Simulation summary

When a Br atom occupying an O lattice site (BrO) in c-indium sesquioxide is calculated with HSE06, the distance from the Br atom to its nearest neighbour, In (charge +1) is 2.46 Å and the displacement of the Br atom from the lattice site (charge +1) is 0.38 Å.